Computed values

(0001) face of beta-Si₃N₄ carrying 6.0 NH₂ sites and 6.0 NH sites per nm², band of the symmetric N-H stretch of NH2 bonded to Si (one mode per cell) at the reacting site before the step N-H* + N-HfCl3* → (N)2HfCl2* + HCl (earlier: HfCl4 binds at N-H and loses Cl as HCl), in-plane cell area of 1.5 nm²; rev-vdW-DF2; mean internuclear distance r of the bonds taking part in the stretch 1.018 Å
C vacancy with 2 N in place of 2 Si beside it near the interface of SiO2 on the polar faces of 4H-SiC, at a depth of 3.8 Å in 4H-SiC, measured from interface 1 between its Si face (0001) and SiO₂; HSE06 (remark: one site in one model; this method missed its lab check); C-13 Fermi contact hyperfine constant A_iso of the most spin-polarized atom, charge state +3 150.3 MHz
fluorite calcium fluoride, Al–vacancy pair moving on the Ca sublattice, path: the lowest for long-range travel, charge -1; PBEsol (remark: a rival form or path lies close; not checked against measurements); activation volume for migration (positive when the barrier increases with pressure) 6.9 Å³; biaxial strain sensitivity of the activation energy for migration, (001) plane, tension positive, signed minimum over orientations -105 meV/%; strain derivative of the migration barrier for biaxial strain in the (001) plane (tensile positive), maximum over orientations 36 meV/%; lower limit over orientations of the slope of hopping barrier versus tensile strain, uniaxial loading along [110] -80 meV/%; upper limit over orientations of the slope of hopping barrier versus tensile strain, uniaxial loading along [110] 99 meV/%
amorphous InGaZnO₄ surface with 6.9 OH groups per nm², band of the O-H stretch of hydrogen-bonded OH bonded to two Zn (one mode per cell) at the reacting site after the step O-H* + O-WF5* → (O)2WF4* + HF (earlier: WF6 binds at O-H and loses F as HF), in-plane cell area of 1.2 nm²; r2SCAN+rVV10 (remark: not checked against measurements; one small patch, and a learned potential made the glass; the product may have lower forms); out-of-plane IR intensity per cell 100 km/mol
In-Ga-Zn oxide (amorphous, 1:1:4 metal atomic ratio), O atom (bonded to 1 In, 2 Ga and 1 Zn; 2.53 Å from the defect) at interstitial H (charge -1; as H on metal; nearest metals Zn at 1.8 Å, Ga at 1.8 Å, Zn at 2.2 Å, Zn at 2.5 Å and Zn at 2.7 Å); HSE06 on r2SCAN geometries (remark: such values missed their lab check; a learned potential made the glass; usually not the lowest form at this charge); C_Q(¹⁷O) -3.11 MHz
HF₂⁻-induced splitting of AlCl₂(H₂O)-OAl(OH)₂(H₂O) (Al₂O₃ model cluster) at its Al–O bond under aqueous conditions, pathway with the entering group first bound to the metal, at 1 M etchant with 3 more explicit waters; ωB97M-V/SMD//B3LYP-D4 (remark: this method missed its lab check; the change with temperature is unreliable; the metal has fewer neighbors than in many solids, so may react far more easily than its film; the metal may hold too few waters; ωB97M-V's barriers on metals are below measured ones; forms with a further bridge, which can be much lower, were left out); effective activation Gibbs energy at 80 °C (maximum rise above the lowest preceding minimum, reactants included) 36.3 kJ/mol; log10(k_Eyring/s⁻¹) per bond at 80 °C with 1 mol/L etchant 7.5
bare (111) slab of bixbyite-phase In₂O₃, surface O atom (bonded to H and 3 In; 0.1 Å above the adsorbate-free surface's top heavy atom) beside reacted HCOOH (split into CHO2 (on In) and H (on O)), surface coverage 0.56 nm⁻²; HSE06 ΔSCF on r2SCAN+rVV10 geometries (remark: other products may be lower); BE(O 1s) relative to E_vac of the surface prior to adsorption (single-line experimental calibration) 536.99 eV; XPS chemical shift of O 1s from the substrate component 2.08 eV
polar orthorhombic hafnia (Pca2₁, #29), complex of a Ta-for-Hf substitution and a Si-for-Hf substitution, global-minimum configuration found for each charge state; r2SCAN (remark: not checked against measurements); trace of the relaxation volume tensor for q = -1, E_F at the VBM 2.4 Å³; relaxation volume at charge -1, Fermi level at the bottom of the conduction band 0.7 Å³; sensitivity of the defect formation energy to biaxial tensile strain in the (001) plane, charge state -1, electron chemical potential at the VBM -152 meV/%; strain derivative of the defect formation energy under uniaxial tension along [100], charge state -1, Fermi level at the VBM -57 meV/%